Calculated properties

| crystal | system | theory | remark | nearest-neighbor Te-Mo distance (charge state +2) [Å] | Te dopant offset from the lattice site at q = +2 [Å] | nearest-neighbor Te-Mo distance (charge state 0) [Å] | Te dopant offset from the lattice site at q = 0 [Å] |
|---|---|---|---|---|---|---|---|
| beta-MoSi₂ | Te at the Si position | DFT-HSE06 | this charge state isn't settled | 2.61 | 0.02 | 2.65 | 0.03 |